DFT results

Crystal  Symmetry  Method  Calculated density [g cm⁻³]  Cohesive energy (E_coh) [eV atom⁻¹]  Electronic DOS g(EF) [per eV per atom]
Nb4VBe2Si  I4/mcm  r²SCAN  6.72  5.70  0.733